Simulation summary

According to PBEsol, orthorhombic Ni2CuSn (space group Ama2) has a density of states within about 0.2 eV of the Fermi level of 0.582 states/eV per atom. At the LAK level, monoclinic AgIn2 (space group C2/m) shows a density of states within about 0.2 eV of the Fermi level of 0.283 states/eV per atom and a mean Fermi velocity of 11.24 10⁵ m/s. At the SCAN level, cubic MnCo (space group Pm-3m) (biaxial ε∥ = -3%, (111) plane) shows a density of states within about 0.2 eV of the Fermi level of 0.721 states/eV per atom, a mean Fermi velocity of 3.642 10⁵ m/s, a spin polarisation near the Fermi level of 77.64 %, a largest spin moment on one atom of 2.984 μB, an energy relative to the unstrained cell of 24.76 meV/atom and a mean in-plane stress, positive in tension of -14.21 GPa. At the PBE level, CsCl-type LaHg shows a density of states within about 0.2 eV of the Fermi level of 1.456 states/eV per atom, a mean Fermi velocity of 3.078 10⁵ m/s, a shear modulus (Hill average) of 16.19 GPa, a Young's modulus (Hill average) of 43.80 GPa, an elastic constant C11 of 61.37 GPa and an elastic constant C12 of 43.76 GPa. According to LDA, tetragonal TaVS5 (space group I4mm) (at 1 GPa) has a density of states within about 0.2 eV of the Fermi level of 0.540 states/eV per atom. According to MS2, orthorhombic Cu5NiSn2 (space group Amm2) (biaxial ε∥ = -2%, (010) plane) has a density of states within about 0.2 eV of the Fermi level of 0.390 states/eV per atom. According to PBE, C54 TiSi2 has a density of states within about 0.2 eV of the Fermi level of 0.368 states/eV per atom. According to PBEsol, cubic Cs2SeBrF6 (space group Fm-3m) has a density of states within about 0.2 eV of the Fermi level of 0.393 states/eV per atom. According to LDA (VWN), tetragonal TeSe (space group P4/mmm) (-1.5% [110] uniaxial strain) has a density of states within about 0.2 eV of the Fermi level of 0.527 states/eV per atom and a mean Fermi velocity of 14.24 10⁵ m/s. At the PBEsol level, orthorhombic NbMo3 (space group Cmmm) (+2% [010] uniaxial strain) shows a density of states within about 0.2 eV of the Fermi level of 0.511 states/eV per atom, a mean Fermi velocity of 7.178 10⁵ m/s, an energy relative to the unstrained cell of 4.986 meV/atom and a uniaxial stress, positive in tension of 5.142 GPa. At the r²SCAN+rVV10 level, Sn2S3Se (space group P3m1) shows a density of states within about 0.2 eV of the Fermi level of 0.286 states/eV per atom. At the PBE level, tetragonal Fe2Co3Ni3 (space group P4mm) shows a density of states within about 0.2 eV of the Fermi level of 0.780 states/eV per atom, a spin polarisation near the Fermi level of -52.60 % and a largest spin moment on one atom of 2.699 μB. According to PW91, orthorhombic HfTiMo2Si4 (space group Pmm2) has a density of states within about 0.2 eV of the Fermi level of 0.549 states/eV per atom. According to PBE, rhombohedral Hg2BiCl (space group R3m) has a density of states within about 0.2 eV of the Fermi level of 0.203 states/eV per atom. At the LDA (VWN) level, orthorhombic MnP (space group Pnma) (remark: doubtful: the cells may be in different spin or electronic states, so their differences needn't come from the stated change) shows a density of states within about 0.2 eV of the Fermi level of 1.067 states/eV per atom. At the LDA level, orthorhombic NbHf2MoC4 (space group Cmm2) (at the lattice parameters of NbW2MoC4) shows a density of states within about 0.2 eV of the Fermi level of 0.600 states/eV per atom.